Relaxed structures from a DFT study of Nb on Si's site at the Si core of the basal 30° Shockley partial in SiC (P63mc)

They can include metastable forms and reference structures, such as a clean host or a free molecule. Learned potentials proposed many of the starting structures, and made any amorphous part.

The defect in the perfect supercell (C448NbSi447, charge -1, net moment 2 μB), relaxed in r2SCAN:
896
Lattice="18.6574 -20.1532 -1.5388 18.6574 20.1532 1.5388 0 0 12.3107" pbc="T T T"
Si 17.774 -17.645 -0.014
C 17.762 -15.733 0.009
Si 15.993 -15.117 0.002
Si 21.323 -15.118 -0.003
C 15.989 -13.225 0
C 21.325 -13.225 0.001
Si 14.215 -12.597 0
Si 19.545 -12.6 -0.001
Si 24.876 -12.597 0
C 14.214 -10.7 0
C 19.546 -10.702 0
C 24.877 -10.701 0
Si 10.662 -10.078 0
Si 15.992 -10.08 0
Si 21.322 -10.08 0
Si 26.653 -10.078 0
C 10.663 -8.189 0
C 15.993 -8.189 0
C 21.322 -8.189 0
C 26.652 -8.189 0
Si 7.109 -7.558 0
Si 12.44 -7.558 0
Si 17.769 -7.559 0
Si 23.099 -7.559 0
Si 28.429 -7.558 0
C 7.113 -5.664 0
C 12.441 -5.664 0
C 17.77 -5.664 0
C 23.098 -5.664 0
C 28.427 -5.663 0
Si 5.335 -5.039 0
Si 10.664 -5.04 0
Si 15.993 -5.04 0
Si 21.322 -5.04 0
Si 26.651 -5.04 0
Si 31.982 -5.037 0
C 5.338 -3.152 0
C 10.667 -3.151 0
C 15.994 -3.151 0
C 21.321 -3.151 0
C 26.648 -3.151 0
C 31.976 -3.149 0
Si 3.553 -2.521 0
Si 8.889 -2.52 0
Si 14.218 -2.52 0
Si 19.545 -2.52 0
Si 24.873 -2.52 0
Si 30.201 -2.518 0
C 35.262 -0.697 0
C 3.559 -0.626 0
C 8.894 -0.625 0
C 14.219 -0.625 0
C 19.545 -0.625 0
C 24.87 -0.625 0
C 30.189 -0.625 0
Si 5.335 -0.002 0
Si 10.667 -0.001 0
Si 15.994 -0.001 0
Si 21.321 -0.001 0
Si 26.647 -0.001 0
Si 31.969 -0.005 0
C 18.656 -18.261 1.545
Si 20.433 -17.638 1.536
C 15.098 -15.737 1.541
C 20.434 -15.738 1.538
Si 18.654 -15.117 1.537
C 13.324 -13.226 1.539
C 18.658 -13.224 1.54
C 23.99 -13.227 1.539
Si 16.881 -12.598 1.538
Si 22.211 -12.597 1.539
C 11.549 -10.701 1.539
C 16.88 -10.701 1.539
C 22.212 -10.701 1.539
Si 13.327 -10.078 1.539
Si 18.658 -10.08 1.538
Si 23.987 -10.079 1.539
C 7.998 -8.19 1.539
C 13.328 -8.189 1.539
C 18.657 -8.189 1.539
C 23.987 -8.189 1.539
C 29.317 -8.19 1.539
Si 9.774 -7.558 1.539
Si 15.105 -7.559 1.539
Si 20.434 -7.559 1.539
Si 25.764 -7.559 1.539
C 9.777 -5.664 1.539
C 15.105 -5.664 1.539
C 20.434 -5.663 1.539
C 25.762 -5.664 1.539
C 31.092 -5.664 1.539
Si 7.999 -5.039 1.539
Si 13.329 -5.04 1.539
Si 18.658 -5.04 1.539
Si 23.986 -5.04 1.539
Si 29.316 -5.039 1.539
C 8.004 -3.152 1.539
C 13.331 -3.151 1.539
C 18.658 -3.151 1.539
C 23.985 -3.151 1.539
C 29.312 -3.151 1.54
Si 6.225 -2.52 1.539
Si 11.554 -2.52 1.539
Si 16.882 -2.52 1.539
Si 22.209 -2.52 1.539
Si 27.537 -2.52 1.539
Si 32.859 -2.517 1.547
C 6.232 -0.625 1.539
C 11.556 -0.625 1.538
C 16.882 -0.625 1.539
C 22.208 -0.625 1.539
C 27.531 -0.625 1.539
Si 8.003 -0.001 1.538
Si 13.33 -0.001 1.539
Si 18.657 -0.001 1.539
Si 23.984 -0.001 1.539
Si 29.308 -0.002 1.541
C 2.675 1.891 1.543
C 8.003 1.888 1.539
C 13.331 1.888 1.539
C 18.658 1.888 1.539
C 23.985 1.888 1.539
C 29.312 1.888 1.54
C 34.637 1.892 1.543
Si 4.445 2.519 1.54
Si 9.777 2.519 1.539
Si 15.106 2.519 1.539
Si 20.434 2.519 1.539
Si 25.762 2.519 1.539
Si 31.092 2.517 1.539
C 4.448 4.416 1.54
C 9.777 4.414 1.539
C 15.105 4.414 1.539
C 20.434 4.414 1.539
C 25.762 4.414 1.539
C 31.092 4.414 1.539
Si 7.998 5.037 1.539
Si 13.328 5.038 1.539
Si 18.658 5.039 1.539
Si 23.987 5.038 1.539
Si 29.318 5.036 1.539
C 7.997 6.926 1.539
C 13.328 6.926 1.539
C 18.657 6.927 1.539
C 23.987 6.926 1.539
C 29.317 6.926 1.539
Si 11.55 7.557 1.539
Si 16.881 7.559 1.539
Si 22.211 7.559 1.539
Si 27.541 7.557 1.539
C 11.55 9.451 1.539
C 16.881 9.453 1.539
C 22.211 9.452 1.539
C 27.542 9.451 1.539
Si 13.326 10.076 1.539
Si 18.657 10.079 1.539
Si 23.989 10.075 1.539
C 13.325 11.963 1.539
C 18.657 11.966 1.539
C 23.991 11.961 1.539
Si 15.102 12.597 1.539
Si 20.431 12.605 1.539
C 15.099 14.487 1.539
C 20.43 14.502 1.539
Si 18.656 15.158 1.539
C 18.656 17.081 1.539
Si 16.811 17.631 1.539
Nb 18.652 19.884 1.539
C 32.816 -0.626 1.566
Si 2.706 0.002 1.576
Si 34.591 0.002 1.55
C 1.025 -0.697 1.762
Si 17.768 -17.632 3.076
C 17.766 -15.735 3.079
Si 15.99 -15.116 3.078
Si 21.321 -15.119 3.076
C 15.991 -13.225 3.078
C 21.324 -13.227 3.078
Si 14.215 -12.597 3.077
Si 19.546 -12.597 3.077
Si 24.877 -12.597 3.078
C 14.215 -10.701 3.077
C 19.546 -10.7 3.078
C 24.877 -10.702 3.078
Si 10.662 -10.078 3.078
Si 15.993 -10.079 3.077
Si 21.323 -10.079 3.078
Si 26.653 -10.078 3.078
C 10.663 -8.189 3.078
C 15.993 -8.189 3.078
C 21.322 -8.189 3.078
C 26.652 -8.19 3.077
Si 7.109 -7.558 3.078
Si 12.44 -7.559 3.078
Si 17.769 -7.559 3.077
Si 23.099 -7.559 3.077
Si 28.429 -7.558 3.078
C 7.113 -5.665 3.078
C 12.441 -5.664 3.078
C 17.77 -5.663 3.077
C 23.098 -5.664 3.077
C 28.426 -5.664 3.078
Si 5.335 -5.04 3.078
Si 10.665 -5.04 3.078
Si 15.994 -5.04 3.077
Si 21.322 -5.04 3.077
Si 26.651 -5.04 3.078
Si 31.98 -5.04 3.08
C 5.344 -3.154 3.08
C 10.668 -3.151 3.078
C 15.994 -3.151 3.077
C 21.321 -3.151 3.077
C 26.648 -3.151 3.078
C 31.971 -3.155 3.083
Si 3.567 -2.517 3.081
Si 8.89 -2.52 3.078
Si 14.218 -2.52 3.077
Si 19.545 -2.52 3.077
Si 24.873 -2.52 3.078
Si 30.198 -2.52 3.081
C 3.608 -0.625 3.103
C 8.894 -0.625 3.077
C 14.219 -0.625 3.077
C 19.544 -0.625 3.077
C 24.87 -0.625 3.078
C 30.182 -0.625 3.087
C 35.536 -0.625 3.073
Si 0.016 0.003 3.119
Si 5.359 0 3.089
Si 10.668 -0.001 3.077
Si 15.994 -0.001 3.077
Si 21.32 -0.001 3.077
Si 26.646 -0.001 3.078
Si 31.956 0 3.091
C 5.342 1.89 3.079
C 10.667 1.888 3.078
C 15.994 1.888 3.077
C 21.321 1.888 3.077
C 26.648 1.888 3.078
C 31.973 1.89 3.082
Si 7.113 2.52 3.079
Si 12.442 2.519 3.078
Si 17.77 2.519 3.077
Si 23.098 2.519 3.077
Si 28.426 2.519 3.078
Si 33.757 2.52 3.078
C 7.113 4.415 3.078
C 12.441 4.414 3.078
C 17.77 4.414 3.077
C 23.098 4.414 3.077
C 28.427 4.414 3.078
Si 5.332 5.036 3.078
Si 10.663 5.037 3.078
Si 15.993 5.038 3.077
Si 21.322 5.039 3.077
Si 26.652 5.037 3.078
Si 31.982 5.037 3.078
C 10.663 6.926 3.078
C 15.993 6.926 3.077
C 21.322 6.926 3.077
C 26.652 6.926 3.078
Si 8.885 7.557 3.078
Si 14.216 7.558 3.078
Si 19.546 7.559 3.077
Si 24.876 7.557 3.078
Si 30.207 7.557 3.078
C 8.884 9.452 3.078
C 14.216 9.452 3.078
C 19.546 9.453 3.077
C 24.877 9.451 3.078
Si 10.661 10.075 3.078
Si 15.993 10.079 3.078
Si 21.322 10.079 3.077
Si 26.654 10.075 3.078
C 15.992 11.966 3.078
C 21.323 11.967 3.076
Si 12.437 12.596 3.078
Si 17.77 12.604 3.075
Si 23.102 12.594 3.077
C 17.768 14.501 3.074
C 23.107 14.483 3.078
Si 15.984 15.11 3.084
Si 21.331 15.111 3.079
C 15.972 16.983 3.093
C 21.346 16.983 3.082
Si 19.579 17.631 3.132
C 18.653 -18.261 4.616
Si 20.433 -17.638 4.616
C 15.099 -15.738 4.616
C 20.434 -15.74 4.616
Si 18.655 -15.117 4.616
C 13.325 -13.226 4.616
C 18.658 -13.225 4.616
C 23.989 -13.228 4.616
Si 16.881 -12.597 4.616
Si 22.211 -12.598 4.616
C 11.55 -10.701 4.616
C 16.881 -10.701 4.616
C 22.212 -10.702 4.616
Si 13.327 -10.079 4.616
Si 18.658 -10.079 4.616
Si 23.987 -10.079 4.616
C 7.998 -8.19 4.617
C 13.328 -8.189 4.616
C 18.657 -8.189 4.616
C 23.987 -8.189 4.616
C 29.316 -8.19 4.617
Si 9.775 -7.558 4.617
Si 15.105 -7.559 4.616
Si 20.434 -7.559 4.616
Si 25.763 -7.559 4.616
C 9.777 -5.664 4.617
C 15.106 -5.663 4.616
C 20.434 -5.663 4.616
C 25.762 -5.664 4.616
C 31.09 -5.666 4.618
Si 8 -5.04 4.617
Si 13.329 -5.04 4.616
Si 18.658 -5.04 4.616
Si 23.986 -5.04 4.616
Si 29.314 -5.04 4.617
C 8.006 -3.152 4.618
C 13.331 -3.151 4.616
C 18.658 -3.151 4.616
C 23.984 -3.151 4.616
C 29.309 -3.153 4.619
Si 6.229 -2.519 4.618
Si 11.555 -2.52 4.616
Si 16.882 -2.52 4.616
Si 22.209 -2.52 4.616
Si 27.535 -2.52 4.618
Si 32.868 -2.52 4.617
C 6.245 -0.625 4.624
C 11.558 -0.625 4.615
C 16.882 -0.625 4.616
C 22.207 -0.625 4.616
C 27.528 -0.625 4.619
C 32.862 -0.625 4.618
Si 2.673 -0.005 4.62
Si 8.011 -0.001 4.62
Si 13.332 -0.001 4.616
Si 18.657 -0.001 4.616
Si 23.983 -0.001 4.616
Si 29.304 -0.001 4.621
Si 34.646 -0.002 4.614
C 2.669 1.886 4.617
C 8.005 1.888 4.617
C 13.331 1.888 4.616
C 18.658 1.888 4.616
C 23.984 1.888 4.616
C 29.31 1.889 4.618
C 34.644 1.889 4.617
Si 4.444 2.516 4.616
Si 9.778 2.519 4.617
Si 15.106 2.519 4.616
Si 20.434 2.519 4.616
Si 25.761 2.519 4.616
Si 31.09 2.52 4.618
C 4.444 4.413 4.616
C 9.777 4.414 4.617
C 15.106 4.414 4.616
C 20.434 4.414 4.616
C 25.762 4.414 4.616
C 31.09 4.416 4.618
Si 7.998 5.037 4.617
Si 13.329 5.038 4.616
Si 18.658 5.038 4.616
Si 23.986 5.038 4.616
Si 29.316 5.038 4.617
C 7.998 6.926 4.617
C 13.328 6.926 4.616
C 18.657 6.926 4.616
C 23.987 6.926 4.616
C 29.316 6.927 4.617
Si 11.55 7.557 4.616
Si 16.881 7.558 4.616
Si 22.21 7.559 4.616
Si 27.541 7.557 4.617
C 11.549 9.451 4.616
C 16.88 9.451 4.616
C 22.211 9.453 4.616
C 27.541 9.452 4.617
Si 13.326 10.075 4.617
Si 18.657 10.079 4.616
Si 23.988 10.076 4.617
C 13.324 11.962 4.617
C 18.656 11.966 4.615
C 23.99 11.963 4.617
Si 15.101 12.593 4.619
Si 20.434 12.598 4.617
C 15.097 14.482 4.621
C 20.435 14.488 4.617
Si 18.653 15.11 4.623
C 18.65 16.983 4.634
Si 16.88 17.632 4.612
C 0.891 -0.625 4.652
Si 17.768 -17.632 6.157
C 17.766 -15.735 6.153
Si 15.99 -15.116 6.155
Si 21.321 -15.119 6.157
C 15.991 -13.225 6.155
C 21.324 -13.227 6.155
Si 14.215 -12.597 6.156
Si 19.546 -12.597 6.155
Si 24.876 -12.597 6.155
C 14.215 -10.701 6.155
C 19.546 -10.7 6.155
C 24.877 -10.702 6.155
Si 10.662 -10.078 6.155
Si 15.993 -10.079 6.155
Si 21.323 -10.079 6.155
Si 26.653 -10.079 6.155
C 10.663 -8.19 6.155
C 15.993 -8.189 6.155
C 21.322 -8.189 6.155
C 26.651 -8.19 6.155
Si 7.109 -7.557 6.155
Si 12.44 -7.559 6.155
Si 17.769 -7.559 6.155
Si 23.099 -7.559 6.155
Si 28.428 -7.559 6.155
C 7.111 -5.664 6.155
C 12.442 -5.664 6.155
C 17.77 -5.663 6.155
C 23.098 -5.664 6.155
C 28.425 -5.665 6.155
Si 5.333 -5.037 6.155
Si 10.665 -5.04 6.155
Si 15.994 -5.04 6.155
Si 21.322 -5.04 6.155
Si 26.65 -5.04 6.155
Si 31.98 -5.039 6.155
C 5.338 -3.15 6.155
C 10.669 -3.152 6.155
C 15.994 -3.151 6.155
C 21.321 -3.151 6.155
C 26.646 -3.152 6.155
C 31.976 -3.152 6.155
Si 3.558 -2.517 6.155
Si 8.893 -2.52 6.155
Si 14.218 -2.52 6.155
Si 19.545 -2.52 6.155
Si 24.871 -2.52 6.155
Si 30.201 -2.52 6.155
C 3.569 -0.625 6.155
C 8.903 -0.625 6.155
C 14.219 -0.625 6.155
C 19.544 -0.625 6.155
C 24.867 -0.625 6.155
C 30.197 -0.625 6.155
C 35.532 -0.624 6.155
Si -0.001 0.002 6.155
Si 5.343 -0.003 6.155
Si 10.672 -0.001 6.155
Si 15.994 -0.001 6.155
Si 21.32 -0.001 6.155
Si 26.642 -0.001 6.155
Si 31.979 -0.001 6.155
C 5.338 1.887 6.155
C 10.669 1.888 6.155
C 15.994 1.888 6.155
C 21.321 1.888 6.155
C 26.646 1.888 6.155
C 31.977 1.889 6.155
Si 7.112 2.518 6.155
Si 12.443 2.519 6.155
Si 17.77 2.519 6.155
Si 23.097 2.519 6.155
Si 28.424 2.52 6.155
Si 33.758 2.518 6.155
C 7.111 4.414 6.155
C 12.442 4.414 6.155
C 17.77 4.414 6.155
C 23.098 4.414 6.155
C 28.425 4.415 6.155
Si 5.331 5.035 6.155
Si 10.664 5.037 6.155
Si 15.993 5.038 6.155
Si 21.322 5.038 6.155
Si 26.651 5.038 6.155
Si 31.982 5.037 6.155
C 10.663 6.926 6.155
C 15.992 6.926 6.155
C 21.322 6.926 6.155
C 26.651 6.926 6.155
Si 8.885 7.557 6.155
Si 14.215 7.557 6.155
Si 19.546 7.559 6.155
Si 24.876 7.558 6.155
Si 30.207 7.557 6.155
C 8.884 9.451 6.155
C 14.214 9.45 6.155
C 19.546 9.452 6.154
C 24.876 9.451 6.155
Si 10.66 10.075 6.155
Si 15.991 10.075 6.156
Si 21.323 10.077 6.155
Si 26.654 10.076 6.155
C 15.99 11.96 6.156
C 21.323 11.964 6.156
Si 12.436 12.595 6.156
Si 17.767 12.593 6.157
Si 23.1 12.597 6.155
C 17.764 14.481 6.158
C 23.102 14.49 6.155
Si 15.988 15.114 6.156
Si 21.322 15.118 6.155
C 15.986 17.001 6.156
C 21.326 17.005 6.156
Si 19.543 17.637 6.162
C 18.656 -18.261 7.688
Si 20.433 -17.638 7.696
C 15.098 -15.737 7.691
C 20.434 -15.738 7.695
Si 18.654 -15.117 7.696
C 13.324 -13.226 7.694
C 18.658 -13.224 7.693
C 23.99 -13.227 7.693
Si 16.881 -12.598 7.695
Si 22.211 -12.597 7.694
C 11.549 -10.701 7.694
C 16.88 -10.701 7.694
C 22.212 -10.701 7.693
Si 13.327 -10.079 7.694
Si 18.658 -10.08 7.694
Si 23.987 -10.079 7.694
C 7.998 -8.19 7.694
C 13.328 -8.189 7.694
C 18.657 -8.189 7.694
C 23.987 -8.189 7.694
C 29.316 -8.19 7.694
Si 9.775 -7.558 7.694
Si 15.105 -7.559 7.694
Si 20.434 -7.559 7.694
Si 25.763 -7.559 7.694
C 9.777 -5.664 7.694
C 15.106 -5.664 7.694
C 20.434 -5.663 7.694
C 25.762 -5.664 7.694
C 31.09 -5.666 7.693
Si 8 -5.04 7.694
Si 13.329 -5.04 7.694
Si 18.658 -5.04 7.694
Si 23.986 -5.04 7.694
Si 29.314 -5.04 7.693
C 8.006 -3.152 7.693
C 13.331 -3.151 7.694
C 18.658 -3.151 7.694
C 23.984 -3.151 7.694
C 29.309 -3.153 7.692
Si 6.229 -2.519 7.693
Si 11.555 -2.52 7.694
Si 16.882 -2.52 7.694
Si 22.209 -2.52 7.694
Si 27.535 -2.52 7.693
Si 32.868 -2.52 7.694
C 0.891 -0.625 7.658
C 6.245 -0.625 7.686
C 11.558 -0.625 7.695
C 16.882 -0.625 7.694
C 22.207 -0.625 7.694
C 27.528 -0.625 7.691
C 32.862 -0.625 7.692
Si 2.673 -0.005 7.691
Si 8.011 -0.001 7.69
Si 13.332 -0.001 7.695
Si 18.657 -0.001 7.694
Si 23.983 -0.001 7.694
Si 29.304 -0.001 7.69
Si 34.646 -0.002 7.697
C 2.669 1.886 7.694
C 8.005 1.888 7.693
C 13.331 1.888 7.694
C 18.658 1.888 7.694
C 23.984 1.888 7.694
C 29.31 1.889 7.692
C 34.644 1.889 7.694
Si 4.444 2.516 7.694
Si 9.778 2.519 7.694
Si 15.106 2.519 7.694
Si 20.434 2.519 7.694
Si 25.761 2.519 7.694
Si 31.09 2.52 7.693
C 4.444 4.413 7.694
C 9.777 4.414 7.694
C 15.106 4.413 7.694
C 20.434 4.414 7.694
C 25.762 4.414 7.694
C 31.09 4.416 7.693
Si 7.998 5.037 7.694
Si 13.329 5.037 7.694
Si 18.658 5.038 7.694
Si 23.987 5.038 7.694
Si 29.316 5.038 7.694
C 7.998 6.926 7.694
C 13.328 6.925 7.694
C 18.658 6.926 7.694
C 23.987 6.926 7.694
C 29.317 6.927 7.694
Si 11.55 7.557 7.694
Si 16.881 7.557 7.694
Si 22.211 7.558 7.694
Si 27.541 7.557 7.694
C 16.881 9.45 7.694
C 11.549 9.451 7.694
C 22.211 9.452 7.694
C 27.542 9.452 7.694
Si 13.326 10.075 7.694
Si 18.658 10.076 7.694
Si 23.988 10.077 7.694
C 13.325 11.962 7.694
C 18.658 11.961 7.694
C 23.989 11.964 7.694
Si 15.102 12.595 7.694
Si 20.434 12.597 7.694
C 15.098 14.488 7.694
C 20.434 14.49 7.694
Si 18.653 15.113 7.694
C 18.653 16.996 7.694
Si 16.877 17.633 7.694
Si 17.774 -17.645 9.247
C 17.762 -15.733 9.224
Si 15.993 -15.117 9.231
Si 21.323 -15.118 9.236
C 15.989 -13.225 9.233
C 21.325 -13.225 9.231
Si 14.215 -12.597 9.233
Si 19.545 -12.6 9.234
Si 24.876 -12.597 9.233
C 14.214 -10.701 9.233
C 19.546 -10.702 9.233
C 24.877 -10.701 9.233
Si 10.662 -10.078 9.233
Si 15.992 -10.08 9.233
Si 21.322 -10.08 9.233
Si 26.653 -10.078 9.233
C 10.663 -8.19 9.233
C 15.993 -8.189 9.233
C 21.322 -8.189 9.233
C 26.652 -8.19 9.233
Si 7.109 -7.558 9.233
Si 12.44 -7.559 9.233
Si 17.769 -7.559 9.233
Si 23.099 -7.559 9.233
Si 28.429 -7.558 9.233
C 7.113 -5.665 9.232
C 12.441 -5.664 9.233
C 17.77 -5.664 9.233
C 23.098 -5.664 9.233
C 28.426 -5.664 9.233
Si 5.335 -5.04 9.233
Si 10.665 -5.04 9.233
Si 15.994 -5.04 9.233
Si 21.322 -5.04 9.233
Si 26.651 -5.04 9.233
Si 31.98 -5.04 9.231
C 5.344 -3.154 9.23
C 10.668 -3.151 9.233
C 15.994 -3.151 9.233
C 21.321 -3.151 9.233
C 26.648 -3.151 9.233
C 31.971 -3.155 9.228
Si 3.567 -2.517 9.23
Si 8.89 -2.52 9.233
Si 14.218 -2.52 9.233
Si 19.545 -2.52 9.233
Si 24.873 -2.52 9.233
Si 30.198 -2.52 9.229
C 3.608 -0.625 9.207
C 8.894 -0.625 9.233
C 14.219 -0.625 9.233
C 19.544 -0.625 9.233
C 24.87 -0.625 9.233
C 30.182 -0.625 9.224
C 35.536 -0.625 9.238
Si 0.016 0.003 9.192
Si 5.359 0 9.221
Si 10.668 -0.001 9.233
Si 15.994 -0.001 9.233
Si 21.32 -0.001 9.233
Si 26.646 -0.001 9.232
Si 31.956 0 9.22
C 5.342 1.89 9.231
C 10.667 1.888 9.233
C 15.994 1.888 9.233
C 21.321 1.888 9.233
C 26.648 1.888 9.233
C 31.973 1.89 9.228
Si 7.113 2.52 9.232
Si 12.442 2.519 9.233
Si 17.77 2.519 9.233
Si 23.098 2.519 9.233
Si 28.426 2.519 9.232
Si 33.757 2.52 9.233
C 7.113 4.415 9.232
C 12.441 4.413 9.233
C 17.77 4.414 9.233
C 23.098 4.414 9.233
C 28.427 4.414 9.233
Si 5.332 5.036 9.233
Si 10.663 5.037 9.233
Si 15.993 5.038 9.233
Si 21.322 5.038 9.233
Si 26.652 5.037 9.233
Si 31.982 5.037 9.232
C 10.663 6.926 9.233
C 15.992 6.926 9.233
C 21.322 6.926 9.233
C 26.652 6.926 9.233
Si 8.885 7.556 9.233
Si 14.215 7.557 9.233
Si 19.546 7.559 9.233
Si 24.876 7.557 9.233
Si 30.207 7.557 9.233
C 8.884 9.451 9.233
C 14.214 9.45 9.233
C 19.546 9.452 9.234
C 24.876 9.451 9.233
Si 10.66 10.075 9.233
Si 15.991 10.075 9.232
Si 21.323 10.077 9.233
Si 26.654 10.075 9.233
C 15.99 11.96 9.232
C 21.323 11.964 9.233
Si 12.436 12.594 9.233
Si 17.767 12.593 9.232
Si 23.1 12.597 9.233
C 17.764 14.481 9.23
C 23.102 14.49 9.233
Si 15.988 15.114 9.232
Si 21.322 15.118 9.233
C 15.986 17.001 9.233
C 21.326 17.005 9.232
Si 19.543 17.637 9.227
C 1.025 -0.697 10.548
C 32.816 -0.626 10.745
Si 2.706 0.002 10.734
C 18.656 -18.206 10.772
Si 20.419 -17.646 10.772
C 15.101 -15.738 10.772
C 20.445 -15.734 10.772
Si 18.657 -15.131 10.772
C 13.325 -13.227 10.772
C 18.657 -13.23 10.772
C 23.99 -13.226 10.772
Si 16.881 -12.6 10.772
Si 22.21 -12.598 10.772
C 11.549 -10.701 10.772
C 16.881 -10.702 10.772
C 22.212 -10.701 10.772
Si 13.327 -10.078 10.772
Si 18.657 -10.08 10.772
Si 23.987 -10.079 10.772
C 7.998 -8.19 10.772
C 13.327 -8.189 10.772
C 18.657 -8.189 10.772
C 23.987 -8.189 10.772
C 29.317 -8.19 10.772
Si 9.774 -7.558 10.772
Si 15.105 -7.559 10.772
Si 20.434 -7.559 10.772
Si 25.764 -7.559 10.772
C 9.777 -5.664 10.772
C 15.105 -5.664 10.772
C 20.434 -5.664 10.772
C 25.762 -5.664 10.772
C 31.092 -5.664 10.772
Si 7.999 -5.039 10.772
Si 13.329 -5.04 10.772
Si 18.658 -5.041 10.772
Si 23.986 -5.04 10.772
Si 29.316 -5.039 10.771
C 8.004 -3.152 10.771
C 13.331 -3.151 10.772
C 18.658 -3.151 10.772
C 23.985 -3.151 10.772
C 29.312 -3.151 10.771
Si 6.225 -2.52 10.772
Si 11.554 -2.52 10.772
Si 16.882 -2.52 10.772
Si 22.209 -2.52 10.772
Si 27.537 -2.52 10.771
Si 32.859 -2.517 10.764
C 6.232 -0.625 10.771
C 11.556 -0.625 10.772
C 16.882 -0.625 10.772
C 22.208 -0.625 10.772
C 27.531 -0.625 10.771
Si 8.003 -0.001 10.772
Si 13.33 -0.001 10.772
Si 18.657 -0.001 10.772
Si 23.984 -0.001 10.772
Si 29.308 -0.002 10.77
Si 34.591 0.002 10.761
C 2.676 1.891 10.768
C 8.003 1.888 10.772
C 13.331 1.888 10.772
C 18.658 1.888 10.772
C 23.985 1.888 10.772
C 29.312 1.888 10.771
C 34.637 1.892 10.768
Si 4.445 2.52 10.771
Si 9.777 2.519 10.772
Si 15.106 2.519 10.772
Si 20.434 2.519 10.772
Si 25.762 2.519 10.772
Si 31.092 2.517 10.771
C 4.448 4.416 10.771
C 9.777 4.414 10.772
C 15.106 4.414 10.772
C 20.434 4.414 10.772
C 25.762 4.414 10.772
C 31.092 4.414 10.772
Si 7.998 5.037 10.772
Si 13.328 5.037 10.772
Si 18.658 5.038 10.772
Si 23.987 5.038 10.772
Si 29.318 5.036 10.772
C 7.997 6.926 10.772
C 13.328 6.926 10.772
C 18.657 6.926 10.772
C 23.987 6.926 10.772
C 29.317 6.926 10.772
Si 11.55 7.557 10.772
Si 16.881 7.558 10.772
Si 22.211 7.559 10.772
Si 27.541 7.557 10.772
C 11.549 9.451 10.772
C 16.88 9.451 10.772
C 22.211 9.453 10.772
C 27.542 9.451 10.772
Si 13.326 10.075 10.772
Si 18.657 10.079 10.773
Si 23.988 10.076 10.771
C 13.324 11.962 10.772
C 18.656 11.966 10.773
C 23.99 11.963 10.771
Si 15.101 12.593 10.77
Si 20.434 12.598 10.771
C 15.097 14.482 10.767
C 20.435 14.488 10.771
Si 18.653 15.11 10.765
C 18.65 16.983 10.755
Si 16.88 17.632 10.776
C 5.337 1.889 12.311
C 10.667 1.888 12.311
C 15.994 1.888 12.311
C 21.321 1.888 12.311
C 26.648 1.888 12.311
C 31.976 1.887 12.311
Si 7.11 2.518 12.311
Si 12.441 2.519 12.311
Si 17.77 2.519 12.311
Si 23.098 2.519 12.311
Si 28.427 2.518 12.311
Si 33.76 2.516 12.311
C 7.112 4.414 12.311
C 12.441 4.414 12.311
C 17.77 4.414 12.311
C 23.098 4.414 12.311
C 28.427 4.413 12.311
Si 5.332 5.037 12.31
Si 10.663 5.037 12.311
Si 15.993 5.038 12.311
Si 21.322 5.039 12.31
Si 26.652 5.037 12.311
Si 31.985 5.035 12.311
C 10.662 6.926 12.311
C 15.993 6.926 12.311
C 21.322 6.927 12.311
C 26.652 6.926 12.311
Si 8.885 7.557 12.311
Si 14.216 7.558 12.311
Si 19.546 7.559 12.311
Si 24.876 7.557 12.31
Si 30.207 7.556 12.311
C 8.884 9.452 12.311
C 14.215 9.452 12.311
C 19.546 9.453 12.311
C 24.877 9.451 12.31
Si 10.661 10.075 12.311
Si 15.993 10.079 12.31
Si 21.322 10.079 12.311
Si 26.654 10.075 12.31
C 15.992 11.966 12.31
C 21.323 11.967 12.312
Si 12.437 12.596 12.311
Si 17.77 12.604 12.314
Si 23.102 12.594 12.311
C 17.768 14.501 12.314
C 23.107 14.483 12.31
Si 15.984 15.11 12.305
Si 21.331 15.111 12.309
C 15.972 16.983 12.295
C 21.346 16.983 12.306
Si 19.579 17.631 12.256
